First-principles data

La3Mg4In4 intermetallic in Immm, #71 was studied in DFT (r2SCAN), where its La 5d PDOS at EF (states/eV/La atom) equals 0.56, its La 4f PDOS at EF (states/eV/La atom) equals 0.059, its In 5s PDOS at EF (states/eV/In atom) equals 0.015 and its In 5p PDOS at EF (states/eV/In atom) equals 0.34.

Within DFT (r2SCAN), La6PdSn2 intermetallic in P-62m, #189 is found to have a La 5d PDOS at EF (states/eV/La atom) of 0.97, a La 4f PDOS at EF (states/eV/La atom) of 0.095, a Pd 4d PDOS at EF (states/eV/Pd atom) of 0.13, a Sn 5s PDOS at EF (states/eV/Sn atom) of 0.018 and a Sn 5p PDOS at EF (states/eV/Sn atom) of 0.26.

Y7OsBr12 in R-3 was studied in r2SCAN+rVV10, where its Y 4d PDOS at EF (states/eV/Y atom) equals 0.43, its Os 5d PDOS at EF (states/eV/Os atom) equals 0.028 and its Br 4p PDOS at EF (states/eV/Br atom) equals 0.019.

Within DFT (r2SCAN), L12 ScAl3 is found to have a Sc 3d PDOS at EF (states/eV/Sc atom) of 0.51 and an Al 3p PDOS at EF (states/eV/Al atom) of 0.17.